Calculated properties

Q: What does ωB97M-V//ωB97X-D3(BJ) give for the vapor-phase exchange reaction of Nb(CH₃)₃Cl₂ with SiH₃N(CH₃)₂ yielding Nb(N(CH₃)₂)(CH₃)₂Cl₂ and SiH₃CH₃ (remark: not checked against measurements)?
A: The activation enthalpy at 298 K (from separated reactants, singlet path) is 79.4 kJ/mol.

Q: What does r²SCAN+rVV10 give for the band of the O-H stretch of weakly hydrogen-bonded OH bonded to Si (mixed with the O-H stretch of OH bonded to Si; one mode per cell) at the reacting site after the step O-H* + SiMe3(NMe2) → O-SiMe3* + HNMe2 on Si(111) slab bearing a single chemisorbed OH on every top-layer atom (cell area 1.2 nm²) (remark: not checked against measurements; an idealized termination; the product may have lower forms)?
A: The infrared intensity (per cell, field normal to the surface) is 12 km/mol.

Q: What does r²SCAN give for a Ga atom (with a share of the trapped electrons; neighbours O at 1.91, 1.93, 1.93 and 2.32 Å; nearest metal Ga at 2.59 Å; 1.78 Å from the defect) at an O vacancy (charge 0; the missing O was bonded to 3 Ga and 1 Zn; nearest metals Ga at 1.4 Å, Ga at 1.8 Å, Ga at 2.4 Å, Zn at 2.5 Å and Ga at 3.7 Å) in amorphous mixed oxide of indium, gallium and zinc in the atomic proportions 1:4:1 (remark: such values missed their lab check; a learned potential made the glass; the sign means little, as η is near 1)?
A: The quadrupole coupling C_Q of ⁷¹Ga is 19.1 MHz and the field-gradient asymmetry η is 0.91.

Q: What does r²SCAN give for V_O near the interface of orthorhombic HfO₂ with its (100) face on amorphous Al₂O₃ (1.9 Å from interface 2 in a-Al₂O₃, coordinated by 3 Al) (remark: one site in one model; a metastable level in HSE06; not converged with the cell's size; a lower structure may be missing; the same calculation in HSE06 missed its lab check)?
A: The transition level above valence band of orthorhombic HfO2 (+2/+1) is 3.53 eV.